{"formula": "CoCu8", "sg": "I4/mmm", "case": "(001) facet, 7.1 Å film", "xc": "MEAM (force field)", "surface energy [J/m²]": 1.41}